Zr3Si3N8 in R3, neutral N interstitial, 28-atom cell, from the pure elements | LDA (remark: doubtful: it includes the strain energy of another functional's geometry) | formation energy E_f: 1.71 eV